the titanium silicide Ti5Si (Cmmm, No. 65) was studied in DFT-PBEsol (remark: doubtful: it relaxed to a cell whose proportions differ from the given one's by over 8%), where its lowest zone-center optical phonon frequency (negative if imaginary) equals 140.7 cm⁻¹.

the Mn-Co compound MnCo (Pmma, No. 51) (at 8 GPa) was studied in PET-OMAD-S (machine-learned potential), where its lowest zone-center optical phonon frequency (negative if imaginary) equals 173.6 cm⁻¹.

Within rVV10, rhombohedral graphite (C) (R-3m, No. 166) (sheared by +1.12% between the [1-100] and [11-20] axes) is found to have a lowest zone-center optical phonon frequency (negative if imaginary) of 860.1 cm⁻¹.

the zinc gallium scandium oxide Zn2Ga3ScO8 (R-3m, No. 166) (lattice fixed to that of Zn2Ga3AlO8) was studied in DFT-r2SCAN, where its lowest zone-center optical phonon frequency (negative if imaginary) equals 117.5 cm⁻¹, its orientationally averaged electronic relative permittivity ε_r,∞ equals 3.882, its polarization-averaged long-wavelength refractive index equals 1.970 and its optical anisotropy Δn (n_e − n_o) equals 0.013.

YFeO3 (R-3c) was studied in PET-OMat-S (machine-learned potential), where its lowest zone-center optical phonon frequency (negative if imaginary) equals -136.7 cm⁻¹.

the Mg-Zn-Ga compound MgZnGa (F-43m, No. 216) was studied in PET-OMAD-S (machine-learned potential), where its lowest zone-center optical phonon frequency (negative if imaginary) equals 148.3 cm⁻¹.

Within DFT-PBEsol, Ti4CN3 (I4/mmm, No. 139) is found to have a lowest zone-center optical phonon frequency (negative if imaginary) of 202.2 cm⁻¹, a phonon-induced electrical resistivity parallel to the basal plane at 300 K of 12.22 micro-ohm cm, a c-axis resistivity due to electron-phonon scattering at 300 K of 27.94 micro-ohm cm, a dimensionless electron–phonon coupling λ_el-ph of 0.513 and an electron mean free path at 300 K of 6.236 nm.

Within MEAM (force field), the Mn-Fe-Ni compound MnFe2Ni (I4/mmm, No. 139) ((001) biaxial strain, ε = -1%) is found to have a lowest zone-center optical phonon frequency (negative if imaginary) of 166.2 cm⁻¹.

Within DFT-HSE06, PdPt2Bi2 (R-3m) is found to have a lowest zone-center optical phonon frequency (negative if imaginary) of 75.58 cm⁻¹.

Within DFT-PBEsol, the barium strontium calcium sulfide Ba2SrCaS4 (P2/m, No. 10) is found to have a lowest zone-center optical phonon frequency (negative if imaginary) of 68.77 cm⁻¹, an orientationally averaged electronic relative permittivity ε_r,∞ of 5.088, a mean phonon thermal conductivity κ_ph at a temperature of 300 K of 4.057 W/(m·K), a κ_l,avg (300 K, no isotope scattering) of 4.077 W/(m·K) and a polarization-averaged long-wavelength refractive index of 2.256.

the V-Al compound V2Al3 (C2/m, No. 12) was studied in PET-OMAD-S (machine-learned potential), where its lowest zone-center optical phonon frequency (negative if imaginary) equals 204.9 cm⁻¹.

Within DFT-HSE06, Pd3Cu2Ge (Cmmm) (-3% uniaxial strain along [010], other dimensions held) is found to have a lowest zone-center optical phonon frequency (negative if imaginary) of 93.41 cm⁻¹.

the molybdenum germanide Mo2Ge (P4/nmm, No. 129) (lattice fixed to that of Ti2Ge) was studied in DFT-PBEsol, where its lowest zone-center optical phonon frequency (negative if imaginary) equals 98.84 cm⁻¹.

Ca2MoO5 (C2) was studied in PET-OMAD-S (machine-learned potential), where its lowest zone-center optical phonon frequency (negative if imaginary) equals 156.0 cm⁻¹.

Within DFT-PBEsol, the rubidium bismuth oxide RbBiO2 (C2/c, No. 15) is found to have a lowest zone-center optical phonon frequency (negative if imaginary) of 57.57 cm⁻¹.

the Lu-Co-Ga compound LuCo4Ga (F-43m, No. 216) was studied in DFT-r2SCAN, where its lowest zone-center optical phonon frequency (negative if imaginary) equals 111.9 cm⁻¹.

TiNbZn2 (P4/mmm) was studied in DFT-PBEsol, where its lowest zone-center optical phonon frequency (negative if imaginary) equals 151.8 cm⁻¹.

Within PET-OMat-S (machine-learned potential), W5Al (P4/mmm) (on the lattice of Cr5Al) is found to have a lowest zone-center optical phonon frequency (negative if imaginary) of 118.1 cm⁻¹.

Hf2MnFeRu4 (I4/mmm) was studied in DFT-r2SCAN, where its lowest zone-center optical phonon frequency (negative if imaginary) equals 93.40 cm⁻¹.

Within rev-vdW-DF2, HfSeH2 (R3m) (-0.75% biaxial strain in the (0001) plane) is found to have a lowest zone-center optical phonon frequency (negative if imaginary) of 161.2 cm⁻¹.

the Li-Sc-Bi compound Li3ScBi2 (P-3m1, No. 164) was studied in DFT-PBEsol, where its lowest zone-center optical phonon frequency (negative if imaginary) equals 70.09 cm⁻¹.

the silver gallium aluminum sulfide AgGa4AlS8 (P-42m, No. 111) (lattice fixed to that of AgGa4AlSe8) was studied in SevenNet-l3i5+D3(BJ) (machine-learned potential), where its lowest zone-center optical phonon frequency (negative if imaginary) equals 45.55 cm⁻¹.

Within DFT-PBEsol, Rb5AuO2Te (P4/mmm) is found to have a lowest zone-center optical phonon frequency (negative if imaginary) of 44.11 cm⁻¹, an orientationally averaged electronic relative permittivity ε_r,∞ of 3.485 and a polarization-averaged long-wavelength refractive index of 1.867.

Within DFT-r2SCAN, BeCd3S4 (I-42m) (on the lattice of BeCd3Se4) is found to have a lowest zone-center optical phonon frequency (negative if imaginary) of 66.46 cm⁻¹, an orientationally averaged electronic relative permittivity ε_r,∞ of 5.507 and a polarization-averaged long-wavelength refractive index of 2.347.